AsSbY2, (11-20) slab, approximately 8 Å thick, indexed in the unit cell of the ordered structure
functional: DFT-r2SCAN
ionisation energy: 4.0 eV

As2BaNiZn [I-4m2, #119]
functional: vdW-DF3-opt1
mean density of states in a window of roughly ±0.2 eV centred on E_F: 0.584 states/eV per atom

Ta5Mo4Fe [P4/mmm], neutral Mo vacancy (8-fold site), 40-atom cell
functional: DFT-PBEsol
mean density of states in a window of roughly ±0.4 eV centred on E_F: 0.754 states/eV per atom
spin polarisation in the vicinity of the Fermi level: 6.44 %
net spin magnetization integrated over the cell: 2.356 μB
maximum local spin moment: 0.970 μB

Sc3BC3 [P4/mmm]
functional: DFT-r2SCAN
a: 3.338 Å
c-axis lattice parameter: 7.743 Å

MoO8TiV2 [Cmm2, #35], (010) slab, film thickness 9.9 Å
functional: DFT-r2SCAN
surface energy per unit area: 0.6 J m-2

Al2HfTi2 [P4/mbm, #127]
functional: MACE-MPA-0 (machine-learned potential)
enthalpy of formation: -0.3 eV/atom

AlAu [Pnma, #62]
functional: DFT-r2SCAN
mean density of states in a window of roughly ±0.4 eV centred on E_F: 0.236 states/eV per atom

MoSi2-type AlAu2, (100) slab, film thickness 10.0 Å
functional: DFT-HSE06
workfunction: 4.5 eV

SnGe [R3m], neutral Ge vacancy (site 1 of 4), 32-atom cell, Sn-rich
functional: DFT-PBEsol
ΔE_f: 1.5 eV

In3Se4 [R-3m], Pt substituting for In (6-fold site), 1 in 12
functional: PET-OMat-S (machine-learned potential)
remark: doubtful: it includes the strain energy of another functional's geometry
ΔE_sub: 0.2 eV

As2Mo9Nb3S6Se16 [Cm, #8], two widely spaced dopants
functional: HSE06+D3(BJ)
mean density of states in a window of roughly ±0.4 eV centred on E_F: 0.356 states/eV per atom

Hf6CuAs2 [P-62m], (10-10) surface, 12.7 Å film
functional: PET-OMat-S (machine-learned potential)
surface energy per unit area: 1.6 J m-2

Al6Fe8GaIn [Fmmm, #69]
functional: PET-OMat-S (machine-learned potential)
volume per atom: 12 Å3/atom

BiSc2Sn3 [I4_1/amd, #141], neutral Bi_{Sc} defect, periodic cell with 24 atoms
functional: DFT-r2SCAN
average outward displacement of the defect's nearest neighbors: 0.071 Å
maximum atomic displacement in the host lattice: 0.260 Å

CuHfPd [I4mm, #107], (110) slab, film thickness 14.3 Å
functional: HISS
calculated bandgap: 0.0 eV

L12 Fe3Ga, Zr_{Ga} defect, 1 out of 8
functional: DFT-PBEsol
a: 3.620 Å
average distance from the dopant site to its 12 nearest neighbors: 2.642 Å
relative variation of the volume per atom: 1.843 %